We ran PW6B95-D3(BJ)//ωB97X-D3(BJ) on the gas-phase ligand exchange Ru(CH3)Cp(CO)2 + Zn(C2H5)2 → Ru(C2H5)Cp(CO)2 + Zn(C2H5)(CH3) (remark: not checked against measurements; DFT didn't confirm the whole path; a lower saddle may exist; part of the path wasn't followed, so the barrier may be higher) and found that its relative enthalpy ΔH of the singlet TS at 298 K (separated reactants as zero) is 138.5 kJ mol⁻¹.